With r²SCAN+rVV10, we obtain for the reaction Ru(chd)(CO)2* + H2 → Ru(chd)(CO)2(H2) (which leaves the surface) on amorphous Al2O3 with 7.2 OH per nm², carrying the product of Ru(chd)(CO)3 → Ru(chd)(CO)2* + CO (1.11 nm² cell) (remark: one patch of a glass that a learned potential made; the saddle may be that of another motion; the slab has a lower form) a dTS(Ru–H) of the bond formed in the reaction of 2.62 Å, a dTS(Ru–O) of the bond cleaved in the reaction of 3.16 Å, a lower bound on the magnitude of the imaginary vibrational frequency at the transition state of 28 cm⁻¹ and a zero-point vibrational energy (ZPVE) correction to the transition-state energy vs separated reactants of 0.06 eV.